First-principles data

According to LAK on r²SCAN geometries, an O atom (bonded to 2 In, 1 Ga and 1 Zn; 3.22 Å from the defect) at an O vacancy holding two H (charge +2; as one H on metal and a hydroxyl; the missing O was bonded to 3 In and 1 Zn; nearest metals In at 1.8 Å, Zn at 2.0 Å, In at 2.4 Å, In at 2.6 Å and Ga at 3.5 Å) in amorphous InGaZnO4 (remark: such values missed their lab check; a learned potential made the glass; includes a lasting rearrangement of the glass) has a quadrupole coupling C_Q of ¹⁷O of -2.92 MHz. According to LAK on r²SCAN geometries, an O atom (bonded to 3 In and 1 Ga; 3.79 Å from the defect) at an O vacancy (charge +2; the missing O was bonded to 3 In and 1 Zn; nearest metals Zn at 1.9 Å, In at 1.9 Å, In at 2.6 Å, In at 2.9 Å and In at 3.0 Å) in amorphous indium gallium zinc oxide with an atomic ratio of In:Ga:Zn = 3:1:2 (remark: such values missed their lab check; a learned potential made the glass) has a quadrupole coupling C_Q of ¹⁷O of 3.92 MHz. At the r²SCAN level, an O atom (bonded to 1 In, 1 Ga and 1 Zn; 2.67 Å from the defect) at interstitial H (charge +1; as a hydroxyl; nearest metals In at 2.6 Å, In at 2.8 Å, In at 2.8 Å, In at 3.0 Å and Ga at 3.1 Å) in amorphous indium gallium zinc oxide with an atomic ratio of In:Ga:Zn = 2:1:1 (remark: such values missed their lab check; a learned potential made the glass) shows a quadrupole coupling C_Q of ¹⁷O of 5.65 MHz and a field-gradient asymmetry η of 0.31. At the r²SCAN level, an O atom (bonded to 2 In and 1 Zn; 3.92 Å from the defect) at an O vacancy holding one H (charge -1; as H on metal; the missing O was bonded to 2 In and 1 Zn; nearest metals Ga at 1.1 Å, Zn at 1.8 Å, Zn at 2.0 Å, In at 3.3 Å and Zn at 3.4 Å) in amorphous indium gallium zinc oxide with an atomic ratio of In:Ga:Zn = 3:1:1 (remark: such values missed their lab check; a learned potential made the glass; it may ionize in a larger cell; metals trap two of the electrons, and in HSE06 such forms are almost never as stable as charge +1) shows a quadrupole coupling C_Q of ¹⁷O of 4.81 MHz and a field-gradient asymmetry η of 0.47. According to LAK on r²SCAN geometries, an O atom (bonded to 3 Ga; 3.47 Å from the defect) at interstitial H (charge +1; as a hydroxyl; nearest metals Ga at 2.4 Å, Ga at 2.5 Å, Ga at 2.5 Å, Ga at 2.7 Å and Ga at 2.8 Å) in amorphous Ga2O3 (remark: such values missed their lab check; a learned potential made the glass) has a quadrupole coupling C_Q of ¹⁷O of 5.77 MHz. According to r²SCAN, an O atom (bonded to 1 In and 3 Zn; 3.20 Å from the defect) at an O vacancy (charge +2; the missing O was bonded to 4 Zn; nearest metals Zn at 2.0 Å, Zn at 2.1 Å, Zn at 2.2 Å, Zn at 2.8 Å and Zn at 3.3 Å) in amorphous indium gallium zinc oxide with an atomic ratio of In:Ga:Zn = 1:1:4 (remark: such values missed their lab check; a learned potential made the glass) has a quadrupole coupling C_Q of ¹⁷O of 3.98 MHz and a field-gradient asymmetry η of 0.64.